[DFT (r2SCAN)] MgPd in contact with SiGe (110): interface energy = 0.58 J/m²
[DFT (r2SCAN)] PdSn in contact with GaN (0001): interface energy = 1.76 J/m²
[DFT (r2SCAN)] Zr in contact with CdTe (001): interface energy = -0.31 J/m²
[DFT (r2SCAN)] ErAs on Si(111): interface energy = 0.24 J/m²
[DFT (r2SCAN)] ZrOs2 in contact with 6H-SiC (0001): interface energy = 1.16 J/m²
[DFT (r2SCAN)] TaPd2 in contact with β-Ga2O3 (-201): interface energy = 0.37 J/m²
[DFT (r2SCAN)] MgGa2 in contact with O-terminated diamond (111): interface energy = -4.82 J/m²
[DFT (r2SCAN)] Be in contact with AlSb (110): interface energy = 1.68 J/m²
[DFT (r2SCAN)] Hf5Ga3 on GaN(0001): interface energy = 0.25 J/m²
[DFT (r2SCAN)] CuAl on GaN(000-1): interface energy = -0.17 J/m²
[DFT (r2SCAN)] Rh in contact with 6H-SiC (0001): interface energy = -0.24 J/m²
[DFT (r2SCAN)] Ru2B3 in contact with AlGaN2 (0001): interface energy = 1.97 J/m²